Calculated properties

According to r²SCAN+rVV10, a freestanding rutile-type TiO2 (P42/mnm) nanosheet with (001) faces and a thickness of 10 cation layers (2×2 surface cell of 84 Å², each face with 2 units of 3 O exchanged for 2 N) (remark: not checked against measurements) has a mean M–(μ_3-N) bond distance on the face with the higher vacuum energy level of 1.97 Å, an avg. N Bader charge (bound to 3 cations, higher-E_vac face) of -1.41 e, a mean M–(μ_2-O) bond distance on the face with the higher vacuum energy level of 1.94 Å and an avg. O Bader charge (bound to 2 cations, higher-E_vac face) of -1.24 e.

According to r²SCAN+rVV10, a (0001) slab in vacuum with 6 cation layers cleaved from bulk wurtzite GaN (space group P6_3mc) ((2×2) surface cell, NH2⁻ on the positive face and H⁺ on the negative face, 2 of each added per 35 Å²) (remark: not checked against measurements) has an average bond length of 3-fold coordinated N at the negative polar surface of 1.86 Å, an average Bader charge of N bonded to 3 cations at the negative polar face of -1.56 e, a mean bond distance to the cations for 3-coordinate NH on the negatively polarised face of 1.95 Å and a ⟨q_Bader⟩ for NH coordinated by 3 cations on the negative polar face of -1.08 e.